First-principles data

[r2SCAN+rVV10] reconstructed, F-bearing fluorinated monoclinic HfO2(-111) after substitution of F for O (2.3 O sites per nm², 2 F per site), surface unit cell of 1.31 nm² (remark: a rebuilt layer, which a real surface needn't reach): Q_Bader (mean) of added F bound to 2 Hf = -0.74 e, average F–Hf bond length of added F bonded to 2 Hf = 2.110 Å